First-principles data

1. 3C-SiC (F-43m) with S on 1.56% of the Si sites (7.6×10²⁰ cm⁻³), periodic array of neutral dopants, at the undoped r2SCAN lattice, a competing form, site symmetry 3m: DFT (r2SCAN) (remark: not checked against measurements) relative energy ΔE with respect to the lowest-energy configuration of site symmetry -43m 0.00 eV, average distance from S to its nearest neighbors 1.983 angstrom, min. NN distance of S 1.807 angstrom, maximum nearest-neighbor (NN) distance d_max of S 2.511 angstrom, off-site displacement of the sulfur atom 0.52 angstrom